Calculated properties

Crystal  Symmetry  Method  Remark  Result
MgSiSe$_3$  P2$_1$/c, #14  r2SCAN+rVV10  -  44 component of the elastic stiffness tensor in Voigt notation 17.5 GPa; 55 component of the elastic stiffness tensor in Voigt notation 10.1 GPa; 66 component of the elastic stiffness tensor in Voigt notation 13.1 GPa; 15 component of the elastic stiffness tensor in Voigt notation 5.2 GPa; 25 component of the elastic stiffness tensor in Voigt notation 7.0 GPa; 35 component of the elastic stiffness tensor in Voigt notation 5.2 GPa
Ta3Ni20B6  Fm-3m  r²SCAN  -  11 component of the elastic stiffness tensor in Voigt notation 406 GPa; 12 component of the elastic stiffness tensor in Voigt notation 194 GPa; 44 component of the elastic stiffness tensor in Voigt notation 106 GPa
C$_3$H$_5$N$_4$NaO$_6$  P2$_1$/c, #14  r2SCAN+rVV10  -  44 component of the elastic stiffness tensor in Voigt notation 16.3 GPa; 55 component of the elastic stiffness tensor in Voigt notation 7.2 GPa; 66 component of the elastic stiffness tensor in Voigt notation 7.6 GPa; 15 component of the elastic stiffness tensor in Voigt notation 0.8 GPa; 25 component of the elastic stiffness tensor in Voigt notation 2.6 GPa; 35 component of the elastic stiffness tensor in Voigt notation 2.8 GPa
SrPtAuGa2  P4/nmm  r²SCAN  elastically unstable  11 component of the elastic stiffness tensor in Voigt notation 107 GPa; 12 component of the elastic stiffness tensor in Voigt notation 41.6 GPa; 13 component of the elastic stiffness tensor in Voigt notation 88.5 GPa; 33 component of the elastic stiffness tensor in Voigt notation 108 GPa; 44 component of the elastic stiffness tensor in Voigt notation 36.2 GPa; 66 component of the elastic stiffness tensor in Voigt notation -5.8 GPa
Cu$_2$TiP$_2$  P-3m1, #164  r²SCAN  -  11 component of the elastic stiffness tensor in Voigt notation 240 GPa; 12 component of the elastic stiffness tensor in Voigt notation 94.6 GPa; 13 component of the elastic stiffness tensor in Voigt notation 91.3 GPa; 33 component of the elastic stiffness tensor in Voigt notation 221 GPa; 44 component of the elastic stiffness tensor in Voigt notation 68.2 GPa; 14 component of the elastic stiffness tensor in Voigt notation 16.6 GPa
Pd$_2$CaBa$_2$  Immm, #71  r²SCAN  elastically unstable  11 component of the elastic stiffness tensor in Voigt notation 53.2 GPa; 12 component of the elastic stiffness tensor in Voigt notation 25.9 GPa; 13 component of the elastic stiffness tensor in Voigt notation 22.8 GPa; 22 component of the elastic stiffness tensor in Voigt notation 52.9 GPa; 23 component of the elastic stiffness tensor in Voigt notation 7.4 GPa; 33 component of the elastic stiffness tensor in Voigt notation 29.3 GPa
Ni$_4$Nb$_4$TaP$_4$  I4/m, #87  r²SCAN  -  16 component of the elastic stiffness tensor in Voigt notation 0.7 GPa
barium cadmium diphosphate (BaCdP$_2$O$_7$)  P-1, #2  r²SCAN  -  11 component of the elastic stiffness tensor in Voigt notation 153 GPa; 12 component of the elastic stiffness tensor in Voigt notation 54.1 GPa; 13 component of the elastic stiffness tensor in Voigt notation 46.3 GPa; 22 component of the elastic stiffness tensor in Voigt notation 125 GPa; 23 component of the elastic stiffness tensor in Voigt notation 40.7 GPa; 33 component of the elastic stiffness tensor in Voigt notation 116 GPa